DFT results

We ran r2SCAN on a Ga atom (neighbours O at 1.79, 1.82, 1.89 and 1.90 Å; nearest metal Ga at 2.89 Å; 4.61 Å from the defect) at an O vacancy with two H 2.3 and 2.4 Å away (charge +1; as H2; the missing O was bonded to 3 Ga; the metals nearest to the vacant site are Ga at 1.7 Å, Ga at 2.6 Å, Ga at 2.8 Å, Ga at 2.9 Å and Ga at 3.4 Å) in a-Ga-Zn-O (cation ratio Ga:Zn = 5:1) (remark: a learned potential made the glass; this form is never the stable one in HSE06) and found that its s-orbital spin population in the atom's PAW sphere is 0.001 electrons, its p-orbital spin population in the atom's PAW sphere is 0.001 electrons and its spin-up minus spin-down d occupation in the atom's PAW sphere is 0.000 electrons.
We ran HSE06 on r2SCAN geometries on an In atom (neighbours O at 2.07, 2.10, 2.13, 2.13 and 2.17 Å; nearest metal Ga at 3.10 Å; 5.12 Å from the defect) at an O vacancy holding one H (charge 0; as H on metal; the missing O was bonded to 1 In, 1 Ga and 2 Zn; nearest metals Ga at 1.8 Å, Zn at 1.9 Å, Zn at 2.2 Å, In at 2.4 Å and Zn at 3.4 Å) in melt-quenched amorphous InGaZnO$_{4}$ (quench rate 270 K/ps) (remark: a learned potential made the glass; it may ionize in a larger cell; this form is never the stable one in HSE06) and found that its s-orbital spin population in the atom's PAW sphere is 0.004 electrons, its p-orbital spin population in the atom's PAW sphere is 0.001 electrons and its spin-up minus spin-down d occupation in the atom's PAW sphere is 0.001 electrons.
When an H atom (neighbours Zn at 1.62 Å (which has 3 O), In at 1.97 Å (6 O); nearest O at 2.52 and 2.67 Å) at an O vacancy holding one H (charge 0; as H on metal; the missing O was bonded to 2 In and 2 Zn; nearest metals In at 2.0 Å, Zn at 2.1 Å, Zn at 2.3 Å, In at 2.6 Å and Zn at 2.7 Å) in a-In-Zn-O (cation ratio In:Zn = 1:3) is calculated with LAK on r2SCAN geometries (remark: a learned potential made the glass; it may ionize in a larger cell; this form is never the stable one in HSE06), the s-orbital spin population in the atom's PAW sphere is 0.003 electrons.
We ran LAK on r2SCAN geometries on an In atom (neighbours O at 2.07, 2.09, 2.12, 2.13 and 2.16 Å; nearest metal In at 3.16 Å; 5.01 Å from the defect) at an O vacancy holding one H (charge 0; as H on metal; the missing O was bonded to 2 Ga and 1 Zn; nearest metals Ga at 2.0 Å, Zn at 2.0 Å, Ga at 2.1 Å, Ga at 3.4 Å and Zn at 3.9 Å) in amorphous 1:3:2 indium-gallium-zinc oxide (remark: a learned potential made the glass; this form is never the stable one in HSE06) and found that its s-orbital spin population in the atom's PAW sphere is 0.006 electrons, its p-orbital spin population in the atom's PAW sphere is 0.004 electrons and its spin-up minus spin-down d occupation in the atom's PAW sphere is 0.001 electrons.
When an O atom (neighbours Zn at 2.06 Å (which has 4 O), Zn at 2.08 Å (5 O), In at 2.11 Å (5 O), In at 2.14 Å (4 O); 2.78 Å from the defect) at an O vacancy holding one H (charge 0; as H on metal; the missing O was bonded to 3 In and 1 Zn; nearest metals Zn at 2.3 Å, In at 2.3 Å, In at 2.3 Å, In at 2.6 Å and In at 3.0 Å) in amorphous In-Ga-Zn oxide (In:Ga:Zn = 1:3:6) is calculated with HSE06 on r2SCAN geometries (remark: a learned potential made the glass; it may ionize in a larger cell; this form is never the stable one in HSE06), the s-orbital spin population in the atom's PAW sphere is 0.008 electrons and the p-orbital spin population in the atom's PAW sphere is 0.048 electrons.
When an O atom (neighbours Zn at 1.98 Å (which has 5 O), Zn at 2.02 Å (4 O), Zn at 2.06 Å (4 O), In at 2.08 Å (3 O); 4.28 Å from the defect) at an O vacancy holding one H (charge 0; as H on metal; the missing O was bonded to 1 In and 2 Zn; nearest metals Zn at 1.6 Å, In at 2.1 Å, In at 2.5 Å, Ga at 3.0 Å and Zn at 3.0 Å) in amorphous 1:1:4 indium-gallium-zinc oxide is calculated with LAK on r2SCAN geometries (remark: a learned potential made the glass; this form is never the stable one in HSE06), the s-orbital spin population in the atom's PAW sphere is 0.005 electrons and the p-orbital spin population in the atom's PAW sphere is 0.067 electrons.
We ran HSE06 on r2SCAN geometries on an In atom (neighbours O at 2.17, 2.18, 2.21, 2.21, 2.29 and 2.30 Å; nearest metal Zn at 3.02 Å; 7.31 Å from the defect) at an O vacancy holding one H (charge 0; as H on metal; the missing O was bonded to 3 In; nearest metals In at 2.1 Å, In at 2.2 Å, In at 2.3 Å, Ga at 3.0 Å and Zn at 3.4 Å) in amorphous 4:2:3 indium-gallium-zinc oxide (remark: a learned potential made the glass; it may ionize in a larger cell; this form is never the stable one in HSE06) and found that its s-orbital spin population in the atom's PAW sphere is 0.003 electrons, its p-orbital spin population in the atom's PAW sphere is 0.001 electrons and its spin-up minus spin-down d occupation in the atom's PAW sphere is 0.000 electrons.
When a Zn atom (neighbours O at 1.93, 1.98, 2.05 and 2.12 Å; nearest metal Zn at 2.60 Å; 4.77 Å from the defect) at an O vacancy holding one H (charge 0; as H on metal; the missing O was bonded to 1 Ga and 2 Zn; nearest metals Ga at 1.7 Å, Zn at 2.0 Å, Zn at 2.1 Å, Ga at 2.9 Å and Zn at 3.3 Å) in a-Ga-Zn-O (cation ratio Ga:Zn = 1:1) is calculated with r2SCAN (remark: a learned potential made the glass; it may ionize in a larger cell; this form is never the stable one in HSE06), the s-orbital spin population in the atom's PAW sphere is 0.005 electrons, the p-orbital spin population in the atom's PAW sphere is 0.002 electrons and the spin-up minus spin-down d occupation in the atom's PAW sphere is 0.000 electrons.